Calculated properties

Formula; Space group; Case; Method; Remark; Result
Rb3CsCl3I; Pm-3m, no. 221; -1% uniaxial strain parallel to [110]; SevenNet-l3i5 (machine-learned potential); -; "total energy per atom referenced to zero strain 0.048 meV/atom; stress along the uniaxial loading direction (positive for tension) -0.036 GPa"
anatase-type zirconia; I4_1/amd, no. 141; biaxial ε_∥ = -1%, (001) plane; rigid-ion Morse (force field); -; "total energy per atom referenced to zero strain 4.357 meV/atom; mean biaxial stress (tension positive) -4.929 GPa"
InAlO3; R3; +0.75% biaxial strain in the (0001) plane; MACE-MPA-0 (machine-learned potential); -; "total energy per atom referenced to zero strain 1.688 meV/atom; mean biaxial stress (tension positive) 3.193 GPa"
Ta2O5 (tantalum pentoxide); Pmmn, no. 59; biaxial ε_∥ = -1%, (100) plane; CHGNet 0.3.0+D3(BJ) (machine-learned potential); doubtful: the cell's symmetry or starting geometry may have kept it from a lower structure; "total energy per atom referenced to zero strain 3.786 meV/atom; mean biaxial stress (tension positive) -2.608 GPa"